Computed values

r2SCAN meta-GGA run on LaTa4N6 (space group Cmcm) finished: imaginary part of the interband dielectric function at 3 eV = 7.8, imaginary part of the interband dielectric function at 5 eV = 7.0
r2SCAN meta-GGA run on V5SiC2 (space group I4/mcm, tetragonal) finished: imaginary part of the interband dielectric function at 3 eV = 14, imaginary part of the interband dielectric function at 5 eV = 9.2
r2SCAN meta-GGA run on PdSn5 (space group I4/mcm) finished: heat of formation = -0.01 eV atom⁻¹
r2SCAN meta-GGA run on Ti4RhCu (space group P4/mmm, tetragonal) finished: mean imaginary part of the interband dielectric function from 800 to 2500 nm = 44
r²SCAN+rVV10 run on Y4SnGeSe2 (space group I-4m2, tetragonal) finished: nearest-neighbour Y–Ge distance = 2.89 Å, nearest-neighbour Y–Se distance = 2.92 Å, nearest-neighbour Y–Sn distance = 2.95 Å
r²SCAN+rVV10 run on Mg2In2SeS4 (space group P-3m1, trigonal) finished: average Bader volume of Mg = 5.9 Å^3, average Bader volume of In = 18.6 Å^3, average Bader volume of Se = 34.1 Å^3, average Bader volume of S = 30.8 Å^3
r2SCAN meta-GGA run on Ca4CuZn3 (space group Pmm2, orthorhombic) (remark: metallic, and in good metals electrons carry most of the heat) finished: bulk modulus divided by modulus of rigidity = 2.27, speed of sound (longitudinal) = 4.08 km/s, sound velocity v_T (shear mode) = 2.15 km/s, v_m = 2.40 km/s, Debye temperature = 243 K, glass limit of κ_lat = 0.54 W/(m·K)
r²SCAN+rVV10 run on C4H12Cl4FeP (space group P63mc, hexagonal) finished: heat of formation = -0.51 eV atom⁻¹